Computed values

Within r2SCAN+rVV10, O<sub>5</sub>TiTl<sub>2</sub> (space group #62) (remark: no self-trapped carrier was found) is found to have an electron self-trapping energy of 0.00 eV.